First-principles data

With DFT-PBEsol, we obtain for ClLaTe (space group P4/nmm, #129) (-3.6% axial strain along [110] at fixed cross-section) (remark: doubtful: the gap is so narrow that the bands may be inverted) a harmonic mean of the directional hole effective masses of 0.360 m_e.

With r²SCAN+D3(BJ), we obtain for orthorhombic Sb2Se3 (space group Pnma) (+3% biaxial strain in the (100) plane, other dimensions held) a harmonic mean of the directional hole effective masses of 0.671 m_e, an E(ε) − E(0) of 11.66 meV per atom and an average in-plane stress (σ$_{xx}$ + σ$_{yy}$)/2 (tensile > 0) of 2.123 GPa.

With WC, we obtain for Pb$_3$S$_2$Se$_2$Sr (space group R$\bar{3}$m, #166) a harmonic mean of the directional hole effective masses of 0.198 m_e.

With DFT-PBEsol, we obtain for WMoO6 (space group P4cc) (+1% biaxial strain in the (110) plane) (remark: doubtful) a harmonic mean of the directional hole effective masses of 3.517 m_e.

With DFT-PBE, we obtain for PbSnTe2 (space group R-3m) (remark: doubtful) a harmonic mean of the directional hole effective masses of 0.080 m_e. In the lab, Pb0.50Sn0.50Te (alloy, NaCl type, Fm-3m) shows a hole mass of 0.385 m_e (4.5e+20 carriers per cm³, 77 K, susceptibility mass, p-type, Drude fit, infrared reflectivity).

With DFT (LDA), we obtain for InGaSSe (space group P3m1) (+1.5% biaxial strain in the (0001) plane) (remark: doubtful: the gap is so narrow that the bands may be inverted) a harmonic mean of the directional hole effective masses of 0.109 m_e.

With DFT (LDA), we obtain for columbite O$_2$Ti (+1% isotropic strain within the (100) plane) a harmonic mean of the directional hole effective masses of 1.006 m_e, an E(ε) − E(0) of 1.782 meV per atom and an average in-plane stress (σ$_{xx}$ + σ$_{yy}$)/2 (tensile > 0) of 3.096 GPa. As measured, unstrained O2Ti (anatase, I41/amd) has a hole mass of 0.8 m_e.

With DFT (r2SCAN), we obtain for HfO$_4$Zr (space group I4$_1$/a, #88) (+0.5% strain applied along the [001] axis) (remark: doubtful) a harmonic mean of the directional hole effective masses of 1.293 m_e.

Calculations on Ba2CaWO6 (space group Fm-3m) with DFT-PBEsol (remark: doubtful) yield a harmonic mean of the directional hole effective masses of 1.675 m_e.

Calculations on beta-HNaO$_4$S with LAK (remark: doubtful) yield a harmonic mean of the directional hole effective masses of 7.957 m_e.

Calculations on Ba$_3$O$_9$Sn$_2$Zr (space group P$\bar{3}$m1, #164) with DFT-PBE (remark: doubtful) yield a harmonic mean of the directional hole effective masses of 1.187 m_e.

With optB88-vdW, we obtain for HgMgO$_8$W$_2$ (space group P2, #3) (remark: doubtful) a harmonic mean of the directional hole effective masses of 1.795 m_e.

Calculations on MgZn4O5 (space group R3m) with DFT (r2SCAN) yield a harmonic mean of the directional hole effective masses of 0.707 m_e.

With DFT (LDA), we obtain for ZrTi3O8 (space group C2/m) (at 6 GPa) a harmonic mean of the directional hole effective masses of 2.362 m_e.

With DFT-PBEsol, we obtain for InO$_7$ScSi$_2$ (space group C2, #5) a harmonic mean of the directional hole effective masses of 2.230 m_e.

With DFT (LDA), we obtain for Cl$_5$Li$_2$Lu (space group I4/m, #87) (-1.5% strain applied along the [110] axis) (remark: doubtful) a harmonic mean of the directional hole effective masses of 1.108 m_e.

With DFT (r2SCAN), we obtain for Mg$_7$PbSe$_6$Te$_2$ (space group Amm2, #38) a harmonic mean of the directional hole effective masses of 1.958 m_e.

Calculations on PtS$_4$Ti (space group P2/m, #10) with vdW-DF-C09 (remark: doubtful: the gap is so narrow that the bands may be inverted) yield a harmonic mean of the directional hole effective masses of 0.433 m_e.

Calculations on NaAuRe2O8 (space group I-4) (at 1.5 GPa) with DFT (r2SCAN) yield a harmonic mean of the directional hole effective masses of 4.529 m_e.

With DFT-PBEsol, we obtain for PbSb2O6 (space group R3) a harmonic mean of the directional hole effective masses of 3.271 m_e, a G$_{VRH}$ of 26.69 GPa, an E$_{VRH}$ of 69.05 GPa, a single-crystal elastic constant C11 of 86.34 GPa and a single-crystal elastic constant C12 of 48.65 GPa.

Calculations on Y6ScInN8 (space group C2/m) with DFT (LDA) yield a harmonic mean of the directional hole effective masses of 0.527 m_e.

With DFT-PBEsol, we obtain for LiAlTe2 (space group R3m) a harmonic mean of the directional hole effective masses of 0.467 m_e.

Calculations on Ge$_2$HfO$_8$Zr (space group I$\bar{4}$, #82) with LAK (remark: doubtful) yield a harmonic mean of the directional hole effective masses of 1.536 m_e.

Calculations on a freestanding sheet of CrFO with DFT (r2SCAN) yield a harmonic mean of the directional hole effective masses of 0.988 m_e and a maximum spin magnetic moment on a single atom of 2.432 μ_B.